{"formula": "gas-phase reaction CH3C(O)OH + SiF(OSiH3)3 → HF + Si(OSiH3)3(OC(O)(CH3))", "case": "second reactant: a molecular model of a fluoride; surface modeled: silica", "xc": "ωB97M-V//ωB97X-D3(BJ)", "κ_Eckart (highest TS, 100 °C)": 1, "κ_Eckart (highest TS, 200 °C)": 1, "κ_Eckart (highest TS, 300 °C)": 1, "κ_Eckart (highest TS, 400 °C)": 1}
{"formula": "the gas-phase insertion SiH4 + SiH2 → Si2H6", "xc": "ωB97M-V//ωB97X-D3(BJ)", "κ_Eckart (highest TS, 100 °C)": 1, "κ_Eckart (highest TS, 200 °C)": 1, "κ_Eckart (highest TS, 300 °C)": 1, "κ_Eckart (highest TS, 400 °C)": 1}